Fe12NaSb6 (space group P-31m) by DFT-r2SCAN → magnetic moment 1.65 μB/atom